DFT results

According to PBE, the (010) surface of SiGe in Imm2 (17.8 Å film, hydrogen-capped) has a nucleus-to-nucleus film thickness excluding hydrogen atoms of 15.84 Å and a smallest separation between two non-hydrogen atoms of 2.360 Å.
According to PBE, the (001) facet of germanium (Ge) in #96 (H-terminated 9.0 Å slab) has a nucleus-to-nucleus film thickness excluding hydrogen atoms of 7.461 Å and a smallest separation between two non-hydrogen atoms of 2.443 Å.